Calculated properties

1. beta-silicon nitride [P6_3/m], nitrogen–silicon divacancy, Q = -1 e, one N site with CN = 3, d(N–Si) = 1.73 Å, the other with CN = 3, d(N–Si) = 1.73–1.74 Å: r²SCAN (remark: such values missed their lab check) initial-state N 1s binding-energy shift from the perfect crystal (one atom 1.8 Å from the defect's centre) 0.64 eV, initial-state N 1s binding-energy shift from the perfect crystal (one atom 2.2 Å from the defect's centre) -0.23 eV, initial-state N 1s binding-energy shift from the perfect crystal (one atom 2.5 Å from the defect's centre, the lower in value of 2 sorts there) -2.83 eV, initial-state N 1s binding-energy shift from the perfect crystal (one atom 2.5 Å from the defect's centre, the higher in value of 2 sorts there) 0.00 eV, initial-state N 1s binding-energy shift from the perfect crystal (one atom 2.6 Å from the defect's centre) -0.11 eV, initial-state N 1s binding-energy shift from the perfect crystal (one atom 3.0 Å from the defect's centre) -0.58 eV
2. wurtzite AlN [P63mc], Ga on Al's site next to O on N's site, charge +1: r²SCAN (remark: such values missed their lab check) initial-state N 1s binding-energy shift from the perfect crystal (mean over 3 atoms 2.4 Å from the defect's centre) 0.89 eV, initial-state N 1s binding-energy shift from the perfect crystal (one atom 2.9 Å from the defect's centre) 0.61 eV, initial-state N 1s binding-energy shift from the perfect crystal (one atom 3.2 Å from the defect's centre) 0.60 eV, initial-state N 1s binding-energy shift from the perfect crystal (mean over 2 atoms 3.7 Å from the defect's centre) 0.55 eV, initial-state N 1s binding-energy shift from the perfect crystal (mean over 2 atoms 3.9 Å from the defect's centre) 0.52 eV
3. alpha-gallium nitride, defect pair of a substitutional boron impurity at the gallium site and a substitutional fluorine impurity at the nitrogen site, charge state +2: r²SCAN (remark: such values missed their lab check) initial-state N 1s binding-energy shift from the perfect crystal (mean over 3 atoms 2.1 Å from the defect's centre) 1.18 eV, initial-state N 1s binding-energy shift from the perfect crystal (one atom 3.3 Å from the defect's centre) 0.95 eV, initial-state N 1s binding-energy shift from the perfect crystal (mean over 2 atoms 3.9 Å from the defect's centre) 0.82 eV, initial-state N 1s binding-energy shift from the perfect crystal (mean over 2 atoms 4.2 Å from the defect's centre) 0.80 eV